DFT results

## Hf2Sn3S6Se4 [P3m1]
rev-vdW-DF2 results
m_e*: 0.54 m_e

## Zr3AlO [Cmcm]
vdW-DF3-opt1 results
density of states within about 0.2 eV of the Fermi energy: 0.584 states/eV per atom